Simulation summary

UMoC$_2$ (#62)
functional: r2SCAN, quasi-harmonic to first order
mean linear thermal expansion at 300 K by r2SCAN: 5.5 10⁻⁶/K
mean linear thermal expansion from 300 to 1000 K by r2SCAN: 6.5 10⁻⁶/K
mean Grüneisen parameter at 300 K by r2SCAN: 1.47
thermal pressure coefficient at 300 K by r2SCAN: 3.86 MPa/K
lab value: linear thermal expansion coefficient 8.6 10⁻⁶/K (neutron diffraction)

La$_2$Pd$_3$Si(110) surface (#25)
functional: DFT (r2SCAN)
work function: 2.93 eV

thortveitite-type dicalcium diarsenate (#12)
functional: r2SCAN+rVV10
bulk modulus: 91 GPa

BaZnSbF (#129)
functional: r2SCAN+rVV10
shear modulus: 21 GPa
Young's modulus: 55 GPa

Na$_2$AgP (#63)
functional: DFT (r2SCAN)
density: 3.58 g/cm³
energy above competing phases: -58 meV/atom
cohesive energy: 2.53 eV/atom

huntite-type dysprosium aluminium borate
functional: DFT (r2SCAN)
bulk modulus: 207 GPa

Ti3V3Si2B (P-62m)
functional: DFT (r2SCAN)
remark: the magnetic order is undecided
net moment: 0.00 μB per atom

BaPr$_2$PdO$_5$ (#127)
functional: DFT (r2SCAN)
energy of formation: -2.85 eV per atom

Y$_4$MnTe$_7$ (#8)
functional: time-dependent r2SCAN
main peak of electron energy loss by TDDFT: 15.9 eV

InAlO$_3$ (#194)
functional: G₀W₀@r2SCAN
electrons' onset of fast impact ionisation by G0W0: 13.02 eV
calculated band gap by G0W0, as the ionisation rates use it: 4.83 eV
holes' onset of fast impact ionisation by G0W0: 11.9 eV
lifetime of electrons 15 eV above the conduction bottom by G0W0: 4.83 fs

CaAl2Si2-type BaCd$_2$As$_2$(10$\bar{1}$2) surface
functional: DFT (r2SCAN)
surface energy: 0.57 J/m²

Cu$_2$HfGa (#194)
functional: G₀W₀@r2SCAN
lifetime of electrons at 2 eV by G0W0: 8.9 fs
inelastic mean free path of electrons at 2 eV by G0W0: 2.7 nm
inelastic mean free path of electrons at 5 eV by G0W0: 1.1 nm
lifetime of holes at 2 eV by G0W0: 6.1 fs
inelastic mean free path of holes at 2 eV by G0W0: 3.33 nm